compound; symmetry; case; theory; surface energy γ̄ (mean of top and bottom surfaces) [J/m2]; average of the principal surface stresses (mean of both faces, tension positive) [N/m]
(10-11)-oriented lithium niobite surface; No. 160; terminated by Li over O and, on the other side, terminated by Nb over O; r²SCAN; 1.97; 1.0
GaSi64; P-43m; (110) surface, ending in 16 Si over 16 Si and 16 Si and, on the other side, ending in GaSi16 over 16 Si; r²SCAN; 1.51; 0.4
(101)-oriented HfRh4Zn3 surface; No. 123; terminated by a half-occupied layer of Rh over HfZn and, on the other side, terminated by a half-occupied layer of Rh over 2 Zn; r²SCAN; 2.39; 1.8
(110)-oriented NiTiVS4 surface; No. 74; terminated by Ni over TiVS4 and, on the other side, terminated by TiVS4 over Ni; r²SCAN; 0.53; -0.2
La7Pd3; P63mc; (10-11) surface, ending in LaPd2 over 4 La and, on the other side, ending in Pd over 3 La and 2 La; r²SCAN; 0.90; 0.6
(010)-oriented Tm2NiSn6 surface; No. 65; terminated by 2 Sn over Ni and, on the other side, terminated by Tm over Sn; r²SCAN; 0.88; -0.1
(20-1)-oriented Ti5S8 surface; No. 12; terminated by 4 S over 4 Ti and, on the other side, terminated by Ti over 4 S; r²SCAN; 0.69; -0.4
(0001)-oriented Zr5Sb3P surface; No. 193; terminated by Zr2P over Zr3Sb3 and, on the other side, terminated by Zr3Sb3 over Zr2P; r²SCAN; 1.35; 0.8